Computed values

Within DFT-r2SCAN, a Zn atom (bonded to 5 O; 2.72 Å from the defect) at interstitial H (charge +1; as a hydroxyl; nearest metals Zn at 2.2 Å, Ga at 2.3 Å, In at 2.4 Å, In at 2.6 Å and Zn at 2.7 Å) in amorphous InGaZnO$_{4}$ (remark: not checked against measurements; a learned potential made the glass; without the cell's charged background, about 0.2 eV higher per unit of positive charge; with the core hole its sign may differ) is found to have an initial-state Zn 1s core-level shift (CLS) from the mean Zn binding energy in the defect-free film of 0.12 eV and a ΔE$_{B}$(Zn 1s, initial state) with respect to the same site in the defect-free cell of 0.09 eV.